Calculated properties

1. non-crystalline InGaZnO<sub>4</sub>, O atom (bonded to 2 In, 1 Ga and 1 Zn; 2.79 Å from the defect) at an O vacancy holding one H (charge -1; as H on metal; the missing O was bonded to 1 In, 2 Ga and 1 Zn; nearest metals Ga at 1.8 Å, Ga at 2.1 Å, In at 2.3 Å, Zn at 2.4 Å and In at 3.7 Å): r²SCAN (remark: such values missed their lab check; a learned potential made the glass; metals trap two of the electrons, and in HSE06 such forms are almost never as stable as charge +1) quadrupole coupling C_Q of ¹⁷O 2.62 MHz, field-gradient asymmetry η 0.27
2. In-Ga-Zn oxide (amorphous, 3:1:2 metal atomic ratio), O atom (bonded to 2 In and 1 Zn; 2.82 Å from the defect) at interstitial H (charge -1; as H on metal; nearest metals In at 1.7 Å, Ga at 2.9 Å, In at 3.0 Å, In at 3.4 Å and In at 3.4 Å): LAK on r2SCAN geometries (remark: such values missed their lab check; a learned potential made the glass; usually not the lowest form at this charge) quadrupole coupling C_Q of ¹⁷O 3.33 MHz